Calculated properties

SCAN+rVV10 gives MoSi2C3 (space group Imm2) a volume of 11.1 Å³/atom.
LDA predicts that Cd3Pt4Zn (space group I4/mmm) has a density of states within about 0.2 eV of the Fermi level of 0.254 states/eV per atom.
LDA+U predicts that PdNiF6 (space group R-3) (+2.25% shear strain between [0001] and [11-20]) has a largest spin moment on one atom of 1.818 μB.
HSE06 gives Pd4Au (space group Immm) (+0.5% biaxial strain in the (010) plane) a volume of 15.5 Å³/atom.
PBEsol gives ScNbV4 (space group F-43m) (remark: without LO-TO splitting) a highest zone-center phonon frequency of 282 cm-1.
r²SCAN+D3(BJ) predicts that Hf3SSe2Te3 (space group P3m1) (ε_biax = -1.5% in the (0001) plane) has a computed band gap of 0.00 eV.
SG4 gives SrZn (space group Cmcm) a volume of 30.5 Å³/atom.
r²SCAN+rVV10 predicts that infinite-layer SrCuO2 (space group P4/mmm) (under +6.75% shear between [110] and [001]) has a density of states within about 0.2 eV of the Fermi level of 0.173 states/eV per atom and a mean Fermi velocity of 6.949 10⁵ m/s.
PBEsol predicts that Sc3Y2GaN6 (space group P3m1) (remark: doubtful) has a mean electronic relative permittivity of 7.619 and a long-wavelength refractive index (mean over directions) of 2.760.
r²SCAN+D3(BJ)-ATM gives AsTaO4 (space group Cmc21) a computed smallest direct gap of 3.381 eV.
MACE-MPA-0 (machine-learned potential) gives Cu3Au-type Pt3Sn (remark: without LO-TO splitting) a highest zone-center phonon frequency of 160 cm-1.
PBEsol gives SnHf2SiO8 (space group Cmmm) a hole mass (harmonic mean over directions) of 1.877 m_e, a shear modulus (Hill average) of 113.5 GPa, a Young's modulus (Hill average) of 291.6 GPa, a Poisson's ratio (Hill average) of 0.285 and a longitudinal speed of sound in a polycrystal of 6.947 km/s.
PBEsol gives In3Ga3P5As (space group P3m1) a bulk modulus of 71 GPa.
WC predicts that InSnF5 (space group Immm) (+0.75% biaxial strain in the (001) plane) has a computed band gap of 2.24 eV.
HISS predicts that SrGe4O9 (space group C2) has a computed band gap of 6.34 eV.
PBEsol gives InGa2AlO6 (space group R-3) (at 10 GPa) a computed smallest direct gap of 3.104 eV.
r²SCAN+rVV10 gives TaWSe2Te2 (space group P-6m2) a volume of 23.8 Å³/atom.
LDA predicts that RuCuNiAl3 (space group P3m1) has a volume of 12.3 Å³/atom.
BEEF-vdW gives VZrCN (space group P4/nmm) a formation energy of -1.00 eV/atom.
PBEsol predicts that AgCd2AlSe4 (space group I-4) (under 2 GPa) has a volume of 25.2 Å³/atom.
r2SCAN predicts that Ga5PAsSb3 (space group R3m) has a volume of 25.9 Å³/atom.
HISS gives Co4NiPtGa6 (space group I4/mmm) (at 15 GPa) a volume of 11.2 Å³/atom.
PBEsol gives Mg2SSe (space group P-4m2) (+0.5% biaxial strain in the (100) plane) an energy relative to the unstrained cell of 0.298 meV/atom and a mean in-plane stress, positive in tension of 0.414 GPa.
PBEsol predicts that Ni2P (space group Fm-3m) has a formation energy of -0.57 eV/atom. Experimentally, Ni2P (P-62m) has a formation enthalpy of -44 kcal/mol, or -0.636 eV/atom (298 K).
LDA gives MoFe2AlN (space group P4/mmm) a density of states within about 0.2 eV of the Fermi level of 0.642 states/eV per atom, a spin polarisation near the Fermi level of -45.77 % and a largest spin moment on one atom of 1.800 μB.
GW (G0W0@r²SCAN) predicts that Ag2HgGeS3Te (space group Cm) (ε_biax = +3% in the (001) plane) (remark: doubtful) has a computed smallest direct gap of 0.652 eV.
r²SCAN+D3(BJ) gives GeBiTe3 (space group R-3) a lowest optical phonon at the zone centre (negative if imaginary) of 30.18 cm⁻¹.
PBEsol gives BaSnSeO6 (space group P312) a shear modulus (Hill average) of 41.63 GPa, a Young's modulus (Hill average) of 109.3 GPa, an elastic constant C11 of 202.7 GPa, an elastic constant C12 of 100.9 GPa and an elastic constant C13 of 51.68 GPa.
rVV10 predicts that SnSi7 (space group P-4m2) (+1% biaxial strain in the (001) plane) has a computed smallest direct gap of 0.388 eV.
mBEEF gives PtNiAl2 (space group Fm-3m) a formation energy of -0.99 eV/atom.
LDA gives CoTeI (space group Pmmn) (under uniaxial strain of +1.6% in the [100] direction) a lowest optical phonon at the zone centre (negative if imaginary) of 56.00 cm⁻¹.
HISS gives NbCr3C4 (space group Pm-3m) (remark: doubtful: the cell and its end members may not have kept one structure) an energy of mixing from NbC and CrC in the Fm-3m structure of -37.09 meV/atom.